[r2SCAN] ScCu14Al(010) surface [Pmm2, No. 25] (remark: on the ScCu7 side of (010), N next to Sc, H to Cu and Sc): activation barrier Ea for NH3(ads) dissociation calculated with the r2SCAN functional = 1.10 eV, r2SCAN transition-state energy for NH3 dissociation = -0.23 eV
[r2SCAN] TaCu6Ga6(101) surface [Immm, No. 71] (remark: on the TaCu2Ga2 side of (101), N next to Ta, H to Cu and Ta): activation barrier Ea for NH3(ads) dissociation calculated with the r2SCAN functional = 0.99 eV, r2SCAN transition-state energy for NH3 dissociation = -0.27 eV, r2SCAN dissociative adsorption energy of NH3 (adjacent fragments) = -1.43 eV
[r2SCAN] ScNiAs(210) surface [Pnma, No. 62] (remark: on (210), N next to Sc, H to Ni and Sc): activation barrier Ea for NH3(ads) dissociation calculated with the r2SCAN functional = 1.11 eV, r2SCAN transition-state energy for NH3 dissociation = -0.03 eV, r2SCAN dissociative adsorption energy of NH3 (adjacent fragments) = -0.89 eV
[r2SCAN] YCoSi2(131) surface [Cmcm, No. 63] (remark: on (131), nearest to Co): activation barrier Ea for NH3(ads) dissociation calculated with the r2SCAN functional = 0.74 eV, r2SCAN transition-state energy for NH3 dissociation = -0.3 eV, r2SCAN dissociative adsorption energy of NH3 (adjacent fragments) = -1.46 eV
[r2SCAN] TiCu6Ga6 [Immm], (101) surface (remark: on the TiCu2Ga2 side of (101), nearest to Cu and Ti): activation barrier Ea for NH3(ads) dissociation calculated with the r2SCAN functional = 1.02 eV, r2SCAN transition-state energy for NH3 dissociation = -0.14 eV, r2SCAN dissociative adsorption energy of NH3 (adjacent fragments) = -1.03 eV
[r2SCAN] Sc6GeC2Se3(10-1) surface [C2/m, No. 12] (remark: on (10−1), N next to Sc, H to C and Sc): activation barrier Ea for NH3(ads) dissociation calculated with the r2SCAN functional = 0.81 eV, r2SCAN transition-state energy for NH3 dissociation = -0.25 eV
[r2SCAN] Ba6ZnSnO2(010) surface [Pmma, No. 51] (remark: on the Ba side of (010), N next to Ba, H to Ba and O): activation barrier Ea for NH3(ads) dissociation calculated with the r2SCAN functional = 0.35 eV, r2SCAN transition-state energy for NH3 dissociation = -0.23 eV
[r2SCAN] Hf5TiC6(001) surface [P4/mmm, No. 123] (remark: on the first side of (001), N next to Hf, H to C and Hf): activation barrier Ea for NH3(ads) dissociation calculated with the r2SCAN functional = 0.92 eV, ΔE‡_diss from NH3(g) (r²SCAN) = 0.08 eV, r2SCAN transition-state energy for NH3 dissociation = 0.08 eV